- TaVN2 (No. 174), uniaxial strain ∥ [1-100]: +1.5%: PW91 density of states within about 0.4 eV of the Fermi energy 0.250 states/eV per atom
- zirconium(IV) sulfide (No. 137): GFN1-xTB (tight binding) volume per atom 21.0 Å³/atom
- NaYZn6P5 (No. 107): PBE volume per atom 18.8 Å³/atom
- LiGaSTe (No. 39): PBEsol E_f -0.74 eV per atom